{"formula": "CsCu3S2", "sg": "P-3m1, #164", "xc": "LC-ωPBE", "calculated largest gap near EF [eV]": 7.043, "calculated highest occupied to lowest unoccupied eigenvalue gap [eV]": 7.043}